bixbyite In₂O₃, P_O, charge +2, spin 1/2, about C1 symmetry, nucleus: In with 4 O at 2.07 to 2.17 Å and 1 P at 2.36 Å, 2.36 Å from the atom with the most spin by DFT-HSE06 (remark: this charge is never the stable one) -> quadrupole coupling eQVzz/h of ¹¹⁵In -175 MHz, field-gradient asymmetry η 0.15, net spin on the atom (in its Voronoi cell) 0.005 electrons, net s spin on the atom (in its PAW sphere) -0.004 electrons, net p spin on the atom (in its PAW sphere) -0.002 electrons, net d spin on the atom (in its PAW sphere) 0.003 electrons